DFT results

## SrNi4Ga2 (I4/mcm), (101) surface plane, 5.2 Å thick film
r²SCAN+rVV10 results
vacuum work function: 3.24 eV

## Zr4TiZn5 (P4/mmm), (101) surface plane, 12.7 Å thick film
hybrid DFT (HSE06) results
remark: doubtful
vacuum work function: 3.78 eV

## Sc4C2SbTe (P-6m2), (11-20) surface plane, 5.2 Å thick film
DFT-PBEsol results
vacuum work function: 3.80 eV

## Sc3Pd2 (P4/mbm), (100) surface, 3.6 Å film
BLYP results
vacuum work function: 2.54 eV

## Ba2Cu3Se2O2 (I4/mmm), (100) surface, 6.0 Å film
vdW-DF2 results
vacuum work function: 4.25 eV

## NbMn2 (P63/mmc), (10-10) surface, 8.2 Å film
DFT (r2SCAN) results
vacuum work function: 4.19 eV

## CoCr2Se4 (C2/m), (001) surface plane, 10.9 Å thick film
hybrid DFT (HSE06) results
remark: doubtful
vacuum work function: 5.26 eV

## Sn6S2SeTe3 (C2/m), (010) surface plane, 19.3 Å thick film
DFT (r2SCAN) results
vacuum work function: 4.13 eV

## YNiSiN (P4/nmm), (100) surface, 5.4 Å film
DFT-PBEsol results
vacuum work function: 3.51 eV

## Zr2NiP2 (P63/mmc), (10-10) surface, 6.5 Å film
DFT (r2SCAN) results
vacuum work function: 3.84 eV

## La2PtCuGe4 (Amm2), (010) surface, 4.3 Å film
DFT-PBEsol results
vacuum work function: 3.63 eV

## CaPtGa2, (010)-oriented film, around 10 Å in thickness
DFT-PBEsol results
vacuum work function: 2.84 eV

## TiPt (P4/mmm), (110) surface, 9.8 Å film
r²SCAN+SOC results
vacuum work function: 4.30 eV

## Ta2Mo3S10, neutral missing S atom (site 1 of 5) in a sheet, 30-atom supercell
DFT-PBEsol results
remark: doubtful: it relaxed to a cell whose proportions differ from the given one's by over 8%
vacuum work function: 5.75 eV

## TaPdNiTe3, neutral Pd on the Ni site in a sheet, 36-atom supercell
HSE03 results
vacuum work function: 4.78 eV

## ScPtNiGa (P63mc), (10-10) surface plane, 7.2 Å thick film
DFT-PBEsol results
vacuum work function: 4.04 eV

## BaPb3, (0001)-oriented film, around 14 Å in thickness
DFT-PBEsol results
vacuum work function: 3.21 eV

## Nb5Al3, (101)-oriented film, ~11 Å thick, outermost Nb replaced by Ta
DFT (r2SCAN) results
vacuum work function: 4.38 eV

## TaCo2B4 (Immm), (001) surface, 18.5 Å film
v2-sregTM results
vacuum work function: 5.05 eV

## SrMg5In2 (Immm), (010) surface plane, 8.7 Å thick film
TM results
vacuum work function: 3.45 eV

## PdNiSn2 (P-3m1), (10-10) surface plane, 6.9 Å thick film
BEEF-vdW results
vacuum work function: 4.38 eV

## CaMg3Cu3 (P63/m), (0001) surface plane, 10.6 Å thick film
DFT-PBEsol results
vacuum work function: 3.49 eV

## CrIr (P4/mmm), (101) surface plane, 8.6 Å thick film
DFT (r2SCAN) results
remark: doubtful: the cells may be in different spin or electronic states, so their differences needn't come from the stated change
vacuum work function: 5.13 eV

## Ta2W9Mo, (10-10) film, about 8 Å thick ({211} on the underlying cubic axes), with Re for the outermost W
hybrid DFT (HSE06) results
vacuum work function: 4.46 eV